DFT results

Formula & Case & Method & Remark & Smallest-magnitude principal value of the HFC tensor A(¹³⁹La) [MHz] & Principal ¹³⁹La hyperfine coupling of second-largest magnitude [MHz] & Eigenvalue of the ¹³⁹La hyperfine interaction tensor with the largest absolute value [MHz] \\
\hline
A-type lanthanum(III) oxide & $\mathrm{Sn_{La}}$, charge -2, spin 1/2, about C1 symmetry, nucleus: La with 7 O at 2.34 to 3.05 Å, 3.67 Å from the atom with the most spin & DFT-HSE06 & this charge is never the stable one; the isotropic part lacks core polarization & 18.1 & 19.8 & 32.9 \\